compound & symmetry & theory & DD-r²SCANH Eg(min. direct) − Eg(fundamental) [eV] \\
\hline
BaSi2O5 & Pnma, orthorhombic & DD-r2SCANH with spin-orbit coupling & 0.16 \\
RbLaS2 & R-3m, rhombohedral & DD-r2SCANH with spin-orbit coupling & 0.26 \\
LiScSiO4 & Pmn21, orthorhombic & DD-r2SCANH & 0.00 \\
Cs2Te & Fm-3m, cubic & DD-r2SCANH with spin-orbit coupling & 0.41 \\